BaZn2GaP (I4mm)
functional: HSE06
density of states within about 0.4 eV of the Fermi energy: 0.142 states/eV per atom

hexagonal Zr₆RhBi₂ (P6̄2m), germanium at the bismuth position, 1/6 substitution
functional: HSE06
density of states within about 0.4 eV of the Fermi energy: 0.606 states/eV per atom

orthorhombic Mg₄LaZn (Pmma), neutral zinc-site vacancy, supercell size: 24 atoms
functional: r2SCAN
density of states within about 0.4 eV of the Fermi energy: 0.580 states/eV per atom

tetragonal CrPd₂Au (P4/mmm)
functional: PBEsol
density of states within about 0.4 eV of the Fermi energy: 0.910 states/eV per atom
spin polarization near the Fermi level: 74.57 %
largest atomic spin magnetic moment: 3.164 Bohr magnetons

MAB phase Mo2AlB2 (Cmmm)
functional: vdW-DF
density of states within about 0.4 eV of the Fermi energy: 0.447 states/eV per atom

TaSn4Se10 (P-3m1), Bi substituting for Sn (site 2 of 2), 1 in 12
functional: optPBE-vdW
density of states within about 0.4 eV of the Fermi energy: 0.264 states/eV per atom

Ta3VCo2 (Fmm2)
functional: HSE06
density of states within about 0.4 eV of the Fermi energy: 0.637 states/eV per atom
formation energy referenced to the I4/mcm phases of Ta₂Co and V₂Co: 32.09 meV atom⁻¹

rhombohedral Fe₃Te₄ (R3̄), phosphorus at the tellurium position (3-fold site), 1/16 substitution
functional: PBEsol
density of states within about 0.4 eV of the Fermi energy: 0.762 states/eV per atom
spin polarization near the Fermi level: 21.84 %
net spin magnetic moment per cell: 15.42 Bohr magnetons
largest atomic spin magnetic moment: 1.589 Bohr magnetons

rhombohedral HfZrVS₆ (R3), neutral vanadium-site vacancy, supercell size: 36 atoms
functional: r2SCAN+D3(BJ)
density of states within about 0.4 eV of the Fermi energy: 0.303 states/eV per atom
spin polarization near the Fermi level: -12.38 %
net spin magnetic moment per cell: 0.741 Bohr magnetons
largest atomic spin magnetic moment: 0.225 Bohr magnetons

calcite-type titanium(III) borate
functional: r2SCAN
remark: doubtful: the run may have ended in a false, metastable or unconverged electronic or spin state
density of states within about 0.4 eV of the Fermi energy: 0.465 states/eV per atom
spin polarization near the Fermi level: 100 %

Ti2MoGe6 (C222), Hf substituting for Ti, 1 in 8
functional: HSE06
density of states within about 0.4 eV of the Fermi energy: 0.269 states/eV per atom

hexagonal MgCr₆P₄ (P6̄m2), neutral magnesium-on-chromium antisite (11-fold site), supercell size: 33 atoms
functional: HISS
density of states within about 0.4 eV of the Fermi energy: 0.217 states/eV per atom
spin polarization near the Fermi level: -77.36 %
net spin magnetic moment per cell: 34 Bohr magnetons
largest atomic spin magnetic moment: 2.446 Bohr magnetons